Calculated properties

[r2SCAN] Y7Ag3 in P63mc, (21-31) surface: surface energy = 1.04 J/m²
[r2SCAN] NiAl7Ru8O32 in P-1: largest atomic moment = 1.40 μB, magnetisation = 0.00 T